Ba2LaNbO6 (C2/m, #12) was studied in GW (G0W0 from PBE), where its calculated electronic band gap equals 4.43 eV.

Sb4SeTe5 (P1) was studied in HSE06 hybrid DFT, where its calculated electronic band gap equals 0.36 eV.

Within mBJ, Sr2SnMnO6 (P-3m1, #164) (remark: not the ground state; doubtful) is found to have a calculated electronic band gap of 3.43 eV.

anatase-type ZrO2 (-0.75% axial strain in the [001] direction) was studied in GLLB-SC, where its calculated electronic band gap equals 7.09 eV. Experiment gives unstrained ZrO2 (phase not stated) a band gap of 5.7 eV (approximate).

W3Mo2 (Fmmm) (-2.4% biaxial strain in the (100) plane) was studied in GGA-PBEsol, where its calculated electronic band gap equals 0.00 eV.

Within HSE06 hybrid DFT, Ba2SnTiO6 (P4/mmm) (-1% biaxial strain in the (001) plane) is found to have a calculated electronic band gap of 3.22 eV.

Within rSCAN, Ga3Al5As8 (P3m1, #156) is found to have a calculated electronic band gap of 1.34 eV.

Bi4SSeTe4 (C2/m, #12) was studied in HSE06 hybrid DFT, where its calculated electronic band gap equals 0.43 eV.

Within PBE0, PbCd5S2Se4 (Cm, #8) (+1.5% [010] uniaxial strain, lateral dimensions fixed) is found to have a calculated electronic band gap of 2.13 eV.

InB2N3 (P3m1, #156) (-2.4% axial strain in the [0001] direction) was studied in HSEsol, where its calculated electronic band gap equals 1.28 eV.

Within GGA-PBE, Ruddlesden-Popper Ba2ZrO4 (I4/mmm, #139) is found to have a calculated electronic band gap of 3.10 eV.

TaNb3VN5 (Cm) (-3.6% biaxial strain in the (001) plane, other dimensions held) was studied in GGA-PBE, where its calculated electronic band gap equals 0.00 eV.

Within GGA-PBEsol, MgCd2O3 (Cmc2_1, #36) is found to have a calculated electronic band gap of 0.39 eV.

Within HSE06@PBE, cubic perovskite CsCdF3 (+3.6% [001] uniaxial strain, lateral dimensions fixed) is found to have a calculated electronic band gap of 5.16 eV.

β-Ge3N4 (P6_3/m, #176) (-1.5% axial strain in the [1-100] direction) was studied in HSE06@PBE, where its calculated electronic band gap equals 3.70 eV.

Hf2TiSnO8 (Immm, #71) (+1.5% [010] uniaxial strain, lateral dimensions fixed) was studied in GGA-PBEsol, where its calculated electronic band gap equals 1.78 eV.